Computed values

| Formula | Symmetry | Method | Density of states at the Fermi level [per eV per atom] |
|---|---|---|---|
| Na3PTe4 | No. 217 | r2SCAN+rVV10 | 0.048 |
| K3Ce2EuO6 | No. 12 | r2SCAN+U | 1.01 |
| BaRh2BiSb | No. 11 | DFT-r2SCAN | 0.59 |
| CuNi2O4 | Fd-3m | r2SCAN+U | 0.63 |
| Ta4SiTe4 | No. 55 | r2SCAN+rVV10 | 0.081 |
| V2Al5Ge5 | No. 63 | DFT-r2SCAN | 0.29 |
| CaLaMg2In2 | No. 164 | DFT-r2SCAN | 0.46 |
| Pd4SiAs | No. 62 | DFT-r2SCAN | 0.36 |
| Hf5Ge3B | No. 193 | DFT-r2SCAN | 0.53 |
| Sc4CN | P2/m | DFT-r2SCAN | 0.63 |
| Ti6In2N | No. 139 | DFT-r2SCAN | 0.55 |
| Y3Sc3RuBi2 | No. 189 | r2SCAN+rVV10 | 0.78 |
| SrMgAgSn2 | I-4m2 | DFT-r2SCAN | 0.22 |
| Au2GaAl | P21/c | DFT-r2SCAN | 0.32 |
| Cr3FeRh4 | No. 139 | DFT-r2SCAN | 0.94 |
| Co6NiP4 | P-6m2 | DFT-r2SCAN | 0.38 |
| Sr2IrZn3Ge4 | P-4m2 | DFT-r2SCAN | 0.43 |
| Sc3Ru2PdSn3 | P-62m | DFT-r2SCAN | 0.73 |
| EuNp(PO4)2 | No. 2 | r2SCAN+U | 0.81 |
| Cr2FeB2 | Immm | DFT-r2SCAN | 0.41 |
| Mg8Rh2Pt | No. 12 | DFT-r2SCAN | 0.32 |
| TiRu4Si3 | No. 47 | DFT-r2SCAN | 0.15 |
| Sr3Rh4Sb4 | I-43m | DFT-r2SCAN | 0.46 |
| MgFePt6 | No. 123 | DFT-r2SCAN | 0.75 |
| Ta3W2Rh | No. 123 | DFT-r2SCAN | 0.72 |
| PbMnO3 | No. 221 | r2SCAN+U | 0.33 |
| CaCoGa3 | I4mm | DFT-r2SCAN | 0.59 |
| BaMgIn3 | No. 107 | DFT-r2SCAN | 0.38 |
| NbFe2Pt | No. 123 | DFT-r2SCAN | 0.48 |
| Sc2MnIr3 | No. 194 | DFT-r2SCAN | 0.65 |
| BaNi2Ga | P63/mmc | DFT-r2SCAN | 0.53 |
| NaAg5Cl8 | I-4 | r2SCAN+rVV10 | 0.72 |